{"formula": "an O vacancy holding one H in amorphous In-Zn oxide (In:Zn = 1:1)", "case": "mean over sites", "xc": "HSE06 (relaxed in HSE06)", "remark": "a learned potential made the glass; not checked against measurements", "reaction energy per H for filling the vacancy from H2 gas (negative = favorable), charge state 0 when empty and +1 when filled, Fermi level at the CBM [eV]": -0.55, "reaction energy per H for filling the vacancy from H2 gas (negative = favorable), charge state +2 when empty and +1 when filled, Fermi level at the CBM [eV]": -0.33}
{"formula": "amorphous In-Ga-Zn-O (In:Ga:Zn = 4:2:3)", "case": "O atom (of a hydroxyl; neighbours Zn at 2.01 Å (which has 4 O), Zn at 2.26 Å (5 O), In at 2.32 Å (6 O); H at 0.970 Å; 0.97 Å from the defect) at interstitial H (charge -1; as a hydroxyl; nearest metals Zn at 2.3 Å, Zn at 2.5 Å, Zn at 2.7 Å, In at 2.7 Å and In at 2.8 Å)", "xc": "LAK ΔSCF on r²SCAN geometries", "remark": "a learned potential made the glass; it may ionize in a larger cell; metals trap two of the electrons, and in HSE06 such forms are almost never as stable as charge +1; without the cell's charged background, about 0.2 eV higher per unit of positive charge", "O 1s binding energy relative to the average for oxygen in the defect-free film [eV]": 1.77}
{"formula": "cyclo[CH2CH2CH2CH2CH2] adsorbed on Co(0001)", "xc": "rev-vdW-DF2", "ΔZPE_ads [eV]": -0.05, "net Bader charge of the adsorbate [e]": -0.04, "ΔΦ (after minus before adsorption) at one adsorbate per 0.85 nm² [eV]": -0.61, "top harmonic vibrational frequency of the adsorbed species [1/cm]": 2992}
{"formula": "the gas-phase dissociative ionization e⁻ + CoFCl → CoF⁺ + Cl + 2 e⁻", "xc": "ωB97M-V//ωB97X-D3(BJ)", "remark": "not checked against measurements", "thermochemical reaction threshold ΔE(0 K) [eV]": 12.96}